First-principles data

Task: estimate the WC result for tetragonal Na2HgSI (P4/mmm) (remark: doubtful: the cell and its end members may not have kept one structure).
Answer: energy of mixing from Na3SI and Hg3SI in the Pm-3m structure -61.89 meV/atom